Calculated properties

crystal & symmetry & case & functional & remark & result \\
\hline
AlN (aluminum nitride) & - & vacancy–vacancy defect pair (V(N)–V(Al)), net magnetization 1 μB (q = +3), 0 μB (q = +2), metastable geometry for q = +2 & HISS & the spin is unsure; may be a broken-symmetry spin state; such values missed their lab check & reorganisation energy λ for q = +3, starting at the q = +2 equilibrium geometry 0.91 eV; dimensionless Huang–Rhys coupling constant S for the defect relaxing in charge state +3 from its charge +2 geometry 14; effective phonon energy at charge +3, +3/+2 configuration coordinate 56 meV; reorganisation energy λ for q = +2, starting at the q = +3 equilibrium geometry 0.76 eV; dimensionless Huang–Rhys coupling constant S for the defect relaxing in charge state +2 from its charge +3 geometry 12; effective phonon energy at charge +2, +3/+2 configuration coordinate 57 meV \\
monoclinic hafnia & - & Li–Ti defect pair (Li(i)–Ti(Hf)), total spin moment of 1 μB in the +2 charge state and 0 μB in the +1 charge state & r²SCAN & the same atoms are lower as another defect; one charge would lose its carrier to a band; from an extrapolated curve; such values missed their lab check & reorganisation energy λ for q = +2, starting at the q = +1 equilibrium geometry 0.78 eV; dimensionless Huang–Rhys coupling constant S for the defect relaxing in charge state +2 from its charge +1 geometry 26 \\
4H-silicon carbide & - & Si–Mg defect pair (Si(C)–Mg(Si)), cubic-like C and Si lattice sites, q = +1: m_tot = 1 μ_B, q = 0: m_tot = 0 μ_B, metastable geometry used for q = +1 & DD-r2SCAN & one charge is never the lowest (negative U); such values missed their lab check & reorganisation energy λ for q = +1, starting at the q = 0 equilibrium geometry 0.23 eV; dimensionless Huang–Rhys coupling constant S for the defect relaxing in charge state +1 from its charge 0 geometry 4.1; effective phonon energy at charge +1, +1/0 configuration coordinate 42 meV; reorganisation energy λ for q = 0, starting at the q = +1 equilibrium geometry 0.25 eV; dimensionless Huang–Rhys coupling constant S for the defect relaxing in charge state 0 from its charge +1 geometry 4.4; effective phonon energy at charge 0, +1/0 configuration coordinate 44 meV \\
monoclinic zirconium dioxide & P2_1/c & Fe-for-Zr substitution, total spin moment of 5 μB in the -1 charge state and 4 μB in the -2 charge state & HISS & such values missed their lab check & reorganisation energy λ for q = -1, starting at the q = -2 equilibrium geometry 1.05 eV; dimensionless Huang–Rhys coupling constant S for the defect relaxing in charge state -1 from its charge -2 geometry 18; effective phonon energy at charge -1, -1/-2 configuration coordinate 53 meV; reorganisation energy λ for q = -2, starting at the q = -1 equilibrium geometry 1.04 eV; dimensionless Huang–Rhys coupling constant S for the defect relaxing in charge state -2 from its charge -1 geometry 19; effective phonon energy at charge -2, -1/-2 configuration coordinate 50 meV \\
β-Ga2O3 & C2/m & F on O's site next to a vacancy of Ga, on the Ga site with 4 O neighbours at a mean 1.84 Å and the O site with 3 Ga neighbours at a mean 1.91 Å, net spin 1 μB at charge -1 and 0 μB at charge -2, in a metastable form at charge -2 & DD-r2SCAN & such values missed their lab check & reorganisation energy λ for q = -1, starting at the q = -2 equilibrium geometry 1.34 eV; dimensionless Huang–Rhys coupling constant S for the defect relaxing in charge state -1 from its charge -2 geometry 32; effective phonon energy at charge -1, -1/-2 configuration coordinate 37 meV; reorganisation energy λ for q = -2, starting at the q = -1 equilibrium geometry 1.38 eV; dimensionless Huang–Rhys coupling constant S for the defect relaxing in charge state -2 from its charge -1 geometry 31; effective phonon energy at charge -2, -1/-2 configuration coordinate 40 meV \\
beta-Si3N4 & P63/m & interstitial H next to interstitial H, net spin 1 μB at charge -1 and 0 μB at charge -2, in a metastable form at charge -1 & HSE & one charge is never the lowest (negative U); the pair isn't bound at some charges; such values missed their lab check & reorganisation energy λ for q = -1, starting at the q = -2 equilibrium geometry 0.96 eV; dimensionless Huang–Rhys coupling constant S for the defect relaxing in charge state -1 from its charge -2 geometry 13; effective phonon energy at charge -1, -1/-2 configuration coordinate 64 meV; reorganisation energy λ for q = -2, starting at the q = -1 equilibrium geometry 1.62 eV; dimensionless Huang–Rhys coupling constant S for the defect relaxing in charge state -2 from its charge -1 geometry 19; effective phonon energy at charge -2, -1/-2 configuration coordinate 82 meV \\
α-Al2O3 & R-3c & Si on Al's site, net spin 0 μB at charge -1 and 1 μB at charge -2 & HISS & it has rearranged away from the named sites; from an extrapolated curve; such values missed their lab check & reorganisation energy λ for q = -2, starting at the q = -1 equilibrium geometry 2.94 eV; dimensionless Huang–Rhys coupling constant S for the defect relaxing in charge state -2 from its charge -1 geometry 67 \\
alpha-quartz silicon dioxide & - & Li–S defect pair (Li(i)–S(O)), total spin moment of 0 μB in the +1 charge state and 1 μB in the 0 charge state & DD-r2SCAN & one charge is never the lowest (negative U); the pair isn't bound at some charges; from an extrapolated curve; such values missed their lab check & reorganisation energy λ for q = 0, starting at the q = +1 equilibrium geometry 3.72 eV \\